Calculated properties

Calculations on an O atom (bonded to 1 In, 1 Ga and 2 Zn; 2.78 Å from the defect) at an O vacancy holding one H (charge -1; as H on metal; the missing O was bonded to 3 Ga; nearest metals Ga at 1.9 Å, Ga at 2.4 Å, Ga at 2.5 Å, Ga at 2.7 Å and Zn at 3.4 Å) in amorphous InGaZnO4 cooled from the melt at 3 K/ps with r2SCAN meta-GGA (remark: such values missed their lab check; a learned potential made the glass; it may ionize in a larger cell; metals trap two of the electrons, and in HSE06 such forms are almost never as stable as charge +1) yield a quadrupole coupling C_Q of ¹⁷O of -3.77 MHz and a field-gradient asymmetry η of 0.42.